- TaPt4 (space group No. 87): EAM (force field) (remark: without LO-TO splitting) top zone-centre optical mode 144 1/cm
- Cu2InAlTe4 (space group No. 121): PBEsol (remark: without LO-TO splitting) top zone-centre optical mode 325 1/cm
- BeZnTe2 (space group I-42d): PBEsol (remark: without LO-TO splitting) top zone-centre optical mode 478 1/cm
- HgP2 (space group Pna21): PBEsol (remark: without LO-TO splitting) top zone-centre optical mode 457 1/cm
- VPdS2 (space group No. 187): PBEsol (remark: without LO-TO splitting) top zone-centre optical mode 541 1/cm
- AlNbO4 (space group No. 109): SevenNet-0 (machine-learned potential) (remark: without LO-TO splitting) top zone-centre optical mode 821 1/cm
- Ta2Nb7 (space group C2/m): PET-OMAD-S (machine-learned potential) (remark: without LO-TO splitting) top zone-centre optical mode 184 1/cm
- TiSi2C3 (space group Imm2): PBEsol (remark: without LO-TO splitting) top zone-centre optical mode 786 1/cm
- VWTaC3 (space group No. 156): PET-OMAD-S (machine-learned potential) (remark: without LO-TO splitting) top zone-centre optical mode 691 1/cm
- InSbSnS (space group No. 160): PBEsol (remark: without LO-TO splitting) top zone-centre optical mode 244 1/cm
- InAl2P2Sb (space group No. 119): PBEsol (remark: without LO-TO splitting) top zone-centre optical mode 394 1/cm
- B3PAsSb (space group No. 8): PBEsol (remark: without LO-TO splitting) top zone-centre optical mode 763 1/cm
- CoNi2Cu2Al5 (space group No. 99): PET-OMat-S (machine-learned potential) (remark: without LO-TO splitting) top zone-centre optical mode 386 1/cm
- Hf2ZrTiN2 (space group Amm2): MACE-MPA-0 (machine-learned potential) (remark: without LO-TO splitting) top zone-centre optical mode 505 1/cm
- Y2Pt2Sn (space group No. 127): MACE-MPA-0 (machine-learned potential) (remark: without LO-TO splitting) top zone-centre optical mode 180 1/cm
- Hf2MoPtSi2 (space group Pmc21): MACE-MPA-0 (machine-learned potential) (remark: without LO-TO splitting) top zone-centre optical mode 374 1/cm